[r²SCAN+rVV10] bare α-Al2O3(1-102), surface Al atom (bonded to 5 O, and to O of the adsorbate; 0.1 Å below the adsorbate-free surface's top heavy atom; one of 2 alike) beside intact adsorbed acetic acid, coverage 0.82 per nm² (remark: at best metastable, as a reacted form is lower): shortest bond length Al-O = 1.80 Å, longest bond length Al-O = 2.12 Å, bond length Al-O (to the adsorbate) = 1.85 Å